Calculated properties

At the r2SCAN level, an In atom (bonded to 6 O; 2.60 Å from the defect) at an O vacancy holding two H (charge +2; as one H on metal and a hydroxyl; the missing O was bonded to 2 Ga and 1 Zn; nearest metals Ga at 1.8 Å, Ga at 1.9 Å, Zn at 2.5 Å, Zn at 3.9 Å and Ga at 3.9 Å) in InGaZnO₄ in the amorphous phase (remark: not checked against measurements; a learned potential made the glass; without the cell's charged background, about 0.2 eV higher per unit of positive charge; with the core hole its sign may differ) shows an initial-state ΔBE(In 1s) vs. the In mean in the defect-free film of -0.24 eV and an initial-state ΔBE(In 1s) vs. the same atom without the defect of -0.07 eV.